Computed values

According to PET-OMat-S+D3(BJ) (machine-learned potential), the (110) surface of 3C-SiC (space group F-43m) (6.2 Å film, hydrogen-capped) has a surface energy relative to the bulk and H2 molecules of 0.099 J/m².
At the GGA-PBEsol level, an indium-on-platinum substitution (InPt) (site 3 of 3) in ordered PtS$_{0.25}$Se$_{1.75}$ (space group Pm) (substituted fraction x = 1/8) (remark: doubtful: it includes the strain energy of another functional's geometry) shows a substitution energy of -0.02 eV.
At the PET-MAD-S 1.6 (machine-learned potential) level, ε-Bi$_{2}$O$_{3}$(0 0 1) surface (11.2 Å slab) shows a surface energy of 1.01 J/m².
According to GGA-PBEsol, a zirconium-on-tungsten substitution (ZrW) in WRuP$_{2}$ (tungsten ruthenium phosphide) (space group Pmn2$_{1}$) (doped with 12.5% zirconium) has a density of states within about 0.4 eV of the Fermi level of 0.625 states/eV per atom.